First-principles data

Formula; Symmetry; Theory; Result
Nb3In2C; P4132; DFT-r2SCAN; "shear modulus 97 GPa; Young's modulus 247 GPa"
(401̄)-oriented V₅Te₄ surface; C2/m; DFT-r2SCAN; work function 4.06 eV
(111)-oriented HfVSi surface; P4/nmm; DFT-r2SCAN; work function 4.41 eV
Co₂Ni₆Cu₃; R3̄m; DFT-r2SCAN; calculated band gap 0.00 eV
Ta₅Sn; Cmmm; DFT-r2SCAN; "density 15.38 g/cm³; energy above competing phases 40 meV/atom; cohesive energy 7.16 eV/atom; states at Fermi level 0.56 per eV per atom"
K₂Te₃; Pnma; r²SCAN+rVV10; "shear modulus 10 GPa; Young's modulus 25 GPa"
Fe₅B₆; Cmmm; r²SCAN with spin-orbit coupling, self-consistent; "self-consistent anisotropy constant K in r2SCAN 0.46 MJ/m³; self-consistent anisotropy energy per magnetic atom in r2SCAN 0.050 meV"
LiPbCl3; Cmcm; r²SCAN+rVV10; magnetic moment 0.00 μB/atom